Crystal; Symmetry; Case; Method; Remark; Result
alpha-cristobalite SiO₂ (101) surface, single silanol coverage 4.9 /nm²; -; reaction O-H* + CrO2Cl2 → O-CrO2Cl* + HCl (first ligand exchange), 1.63 nm² surface cell; transition-state theory on RPBE//r2SCAN+rVV10; r2SCAN+rVV10 missed its lab check on barriers; "log₁₀ of the rate of crossing the barrier from the gas, per free site, in s⁻¹, at p = 1 Torr and T = 100 °C -14.1; log₁₀ of the rate of crossing the barrier from the gas, per free site, in s⁻¹, at p = 1 Torr and T = 200 °C -11.1; log₁₀ of the rate of crossing the barrier from the gas, per free site, in s⁻¹, at p = 1 Torr and T = 300 °C -9.1; log₁₀ of the rate of crossing the barrier from the gas, per free site, in s⁻¹, at p = 1 Torr and T = 400 °C -7.7"
tetragonal HfO₂; -; Co dopant on a Hf site; DFT-r2SCAN; this charge state isn't settled; "r_min(Co–O), charge state q = +7 1.74 angstrom; off-centre displacement of the Co atom at charge +7 0.37 angstrom; r_min(Co–O), charge state q = +6 1.72 angstrom; off-centre displacement of the Co atom at charge +6 0.57 angstrom; r_min(Co–O), charge state q = +4 1.81 angstrom; off-centre displacement of the Co atom at charge +4 0.44 angstrom"
cubic AlRu; Pm-3m, No. 221; randomly distributed Ar_Ru substitutional defects, 12% of Ru sites, equivalent to 6.1 per 100 total lattice sites, no thermal vibrations, isotropic average; LDA + Kubo-Greenwood on PBEsol geometries; many defects may have changed form on relaxing; "residual resistivity ρ0 129 μΩ cm; concentration-normalised residual resistivity of the defects 21 μΩ cm per % of sites"
La₂Si₂O₇ in the amorphous state; -; one He atom, at one cell's bottleneck, in a ring of 3 La, 2 Si and 5 O atoms, centred 1.85 Å from the nearest atom of the undisturbed glass, closest contact He to O 2.20 Å, at the transition state; r2SCAN+rVV10; a learned potential made the glass; "Bader atomic charge Q(He) -0.03 e; maximum displacement d_max of any glass atom 0.35 angstrom; glass strain energy 0.17 eV"
diamond cubic Si; Fd-3m; Al on Si's site next to interstitial C, net spin 0 μB at charge +1 and 1 μB at charge 0, in a metastable form at charge 0; HISS; "it has rearranged away from the named sites; the same atoms are lower as another defect; this method missed its lab check"; "charge-state transition level (+1/0) referenced to the VBM 0.78 eV; charge-state transition level (+1/0) under the CBM 0.64 eV"
amorphous gallium-zinc oxide (1:5 Ga:Zn); -; "Zn atom (bonded to 4 O; 3.84 Å from the defect) at interstitial H (charge -1; as a hydroxyl; nearest metals Zn at 2.3 Å, Zn at 2.5 Å, Zn at 2.8 Å, Zn at 3.0 Å and Zn at 3.4 Å)"; DFT-r2SCAN; "not checked against measurements; a learned potential made the glass; metals trap two of the electrons, and in HSE06 such forms are almost never as stable as charge +1; includes a lasting rearrangement of the glass; without the cell's charged background, about 0.2 eV higher per unit of positive charge; with the core hole its sign may differ"; "initial-state Zn 1s core-level shift (CLS) from the mean Zn binding energy in the defect-free film -0.18 eV; initial-state Zn 1s core-level binding energy shift relative to the same atom in the defect-free structure -0.07 eV"
4H-SiC; P6₃mc, No. 186; defect pair of a vanadium dopant on a Si site and a B dopant on a Si site, lowest-energy configuration for each charge state; DFT-HSE06; "the pair may not be bound; not checked against measurements"; "formation energy change ΔE_form at the VBM for defect charge -2 and a -1.5% hydrostatic change in cell volume -1 meV; formation energy change ΔE_form at the VBM for defect charge -2 and a +1.5% hydrostatic change in cell volume -3 meV; formation energy at -2% (001) biaxial strain relative to the unstrained crystal, charge state -2, Fermi level at the valence band maximum -136 meV; formation energy at +2% (001) biaxial strain relative to the unstrained crystal, charge state -2, Fermi level at the valence band maximum -288 meV; formation energy at -1% strain under [100] uniaxial stress relative to the unstrained crystal, charge state -2, energetically most favourable orientation, Fermi level at the valence band maximum -128 meV; formation energy at +1% strain under [100] uniaxial stress relative to the unstrained crystal, charge state -2, energetically most favourable orientation, Fermi level at the valence band maximum -92 meV"
Si₄O₅N₂ on (001)-oriented Si; -; "Si atom (bonded to 1 N at 1.80 Å and 3 Si at 2.29 to 2.45 Å; 1.0 Å from the defect's centre; 1.3 Å into the amorphous Si4O5N2 from the interface) at an N vacancy (charge -1; 1.6 Å into the amorphous Si4O5N2 from the interface) in a stack"; DFT-HSE06; one small model of the interface; Si IAO charge (ground state) 0.27 e
an O vacancy near the interface of amorphous HfO2 on amorphous Al2O3; -; 1.9 Å into the amorphous HfO2 from interface 1; DFT-r2SCAN; "one site in one model; the glass itself may hold the carrier; the defect moves or rebonds away from this site; a lower structure may be missing; the same calculation in HSE06 missed its lab check"; (+2/-2) charge transition level above the a-HfO₂ VBM 3.79 eV
loss of one H atom from adsorbed CH₃CNC(CH₂)CH₂ to the Co/Si-terminated CoSi₂(110) surface, leaving CH₂C(CH₂)NCCH₂* and H*; -; -; harmonic transition-state theory on r2SCAN+rVV10//rev-vdW-DF2; the same calculation in rev-vdW-DF2 missed its lab check on barriers; log10 of the reverse rate coefficient in s⁻¹ per surface site at 300 °C, for unit coverages of the reacting species 8.4
aqueous conversion of [Mo(C4H3O6)(OH)(H2O)2] (octahedral, triplet, ligand bound by 1 alcohol O and 2 carboxyl O, protonated at alcohol O) to [MoO(C4H4O6)(H2O)3] (octahedral, singlet, ligand bound by 1 alcohol O and 1 carboxyl O, protonated at alcohol O and carboxyl O); -; "balanced by liquid water; ligand, in any protonation state: L-tartrate"; PBE0-D3(BJ)/SMD//B3LYP-D4 with no outer waters; not checked against measurements; ΔG° at 25 °C 31.0 kJ/mol
Si-precovered Mo(110) (10.7 Si per nm²) with adsorbed MoOF₄; -; surface cell area 1.12 nm²; optB88-vdW//rev-vdW-DF2; the same calculation in rev-vdW-DF2 missed its lab check on clean surfaces; energy of adsorption (negative = exothermic) -0.96 eV